First-principles data

alpha-NbO2 (I41/a); HSE06; net magnetization: 0.00 μB per atom
D03 trimanganese silicide; r2SCAN; net magnetization: 0.25 μB per atom
B3 O6 Sc1 (C2); r2SCAN; net magnetization: 0.00 μB per atom
B6 Ba3 O16 Si2 (P-1); r2SCAN+rVV10; net magnetization: 0.00 μB per atom
Ba3 F12 Y2 (P4/mbm); r2SCAN; net magnetization: 0.00 μB per atom
m-lithium zirconate; r2SCAN0; net magnetization: 0.00 μB per atom
Ge1 Pr1 Rh1 (Pnma); r2SCAN (remark: 4f moments left out); net magnetization: 0.00 μB per atom
As1 In1 Te3 (P21/m); r2SCAN; net magnetization: 0.00 μB per atom
Bi2 Ca2 S1 Sr2 (I4/mmm); r2SCAN+rVV10; net magnetization: 0.00 μB per atom
YZrN2 (R-3m); revTPSS; net magnetization: 0.00 μB per atom
Eu1 In1 N1 (P4/nmm); r2SCAN; net magnetization: 2.23 μB per atom
Cl4 Fe1 Na2 (Pbam); r2SCAN+U+rVV10; net magnetization: 0.00 μB per atom
As12 Ge8 Ir1 P4 Zn7 (P1); r2SCAN; net magnetization: 0.00 μB per atom
Lu3Ni6Si2 (Im-3m); r2SCAN; net magnetization: 0.00 μB per atom
Cr3Si-type Nb3Si; r2SCAN; net magnetization: 0.00 μB per atom
chalcopyrite magnesium silicon arsenide; r2SCAN; net magnetization: 0.00 μB per atom